Compound, Space group, System, Theory, Remark, Surface energy [J/m²]
intermetallic MgAu2Bi, P4/mmm, "(110) facet, d_slab = 4.8 Å", PBEsol+D3, doubtful: it includes the strain energy of another functional's geometry, 1.29
intermetallic Sc6Ru5Co, Immm, "(001) facet, d_slab = 6.7 Å", DFT (r2SCAN), -, 2.15